Calculated properties

We ran r²SCAN+rVV10 on a (0001)-oriented surface of bismuth tin telluride (Bi2Sn3Te6) (space group R-3m, no. 166) and found that its ionization potential is 4.8 eV.

When orthorhombic Ba2SiO4 (space group Pnma) is calculated with AMSET (on r²SCAN's bands), the electron mobility (μe) in the PD is 10.5 cm² V⁻¹ s⁻¹ and the mobility μp of holes in the photodiode material is 0.8 cm² V⁻¹ s⁻¹.

When SmAsO4 (space group I41/a) is calculated with r²SCAN, the phonon thermal conductivity κph in the direction where it is highest, from the Boltzmann equation with r2SCAN at 300 K is 9.89 W/m·K.

When lutetium scandium manganese silicide (LuSc3Mn4Si4) (space group Pm, no. 6) is calculated with r²SCAN+rVV10, the largest site-resolved magnetic moment is 3.42 Bohr magnetons, the μ0M is 0.00 T, the absolute spin polarisation at the Fermi level is 0.00 % and the ferromagnetic stabilization energy relative to the lowest competing magnetic order is -128 meV per magnetic atom.